Calculated properties

compound; system; functional; remark; result
O vacancy in a stack of amorphous HfO2 and amorphous SiO2 between TiN(001) electrodes with 1.7 more O per nm²; 6.5 Å from the electrode's outer plane at interface 1 (with the amorphous HfO2), in the amorphous HfO2, at a site bonded to 3 Hf, 8.6×10¹³ per cm²; LAK; "one site in one model; not checked against measurements"; "ΔEf at the gate-electrode Fermi level, O2 molecules as reference 6.89 eV; scavenging energy for moving this site's O to an interstitial site inside the electrode (negative = favourable) 8.62 eV; gettering energy of this site's O at pre-existing N vacancies in the electrode (negative = favorable) 2.40 eV; energy to move O from this site to the nearer interface (negative if favorable) 1.88 eV"
Al on Zr's site in a stack of monoclinic ZrO2(010) between TiN(001) electrodes with 5.5 more O per nm²; site in the monoclinic-phase ZrO2 film with 7 O bonds, 10.8 Å from the electrode's outermost plane at interface 1, 9.2×10¹³ cm⁻²; r2SCAN; "one site in one model; not checked against measurements"; formation energy at the electrode's Fermi level, against fcc Al and hcp Zr 2.76 eV
interstitial O in a stack of monoclinic HfO2(010) sandwiched between TiN(001) electrodes; distance to the outermost electrode plane 2.1 Å, interface 2, sheet density 9.4×10¹³ cm⁻²; LAK; "one site in one model; the defect moves or rebonds away from this site; includes another atom's leaving its site; not checked against measurements"; ΔEf at the gate-electrode Fermi level, O2 molecules as reference -5.52 eV
Ti_Hf defect in an MIM stack of orthorhombic Hf0.5Zr0.5O2 between TiN(111) electrodes with an excess of 5.6 O/nm²; in orthorhombic Hf0.5Zr0.5O2, 7.7 Å from the outermost electrode plane at interface 1, site coordinated by 7 O, areal density 6.3×10¹³ cm⁻²; HSE06; "one site in one model; includes a false magnetism of the electrode; far spins add noise; a hybrid's energy for a metal is a doubtful reference; not checked against measurements"; formation energy at the electrode's Fermi level (against hcp Ti and hcp Hf) 0.40 eV